amorphous Si27Se73 | r2SCAN+rVV10 (remark: a learned potential made the glass) | phonon heat capacity Cv(500 K) in the harmonic approximation: 0.367 kJ/(kg K) | phonon heat capacity Cv(600 K) in the harmonic approximation: 0.371 kJ/(kg K)